DFT results

1. BaCa₃Mg₄P₄H₄ (I4mm, tetragonal): vdW-DF2 (remark: doubtful: it includes the strain energy of another functional's geometry) ΔH_f -0.93 eV/atom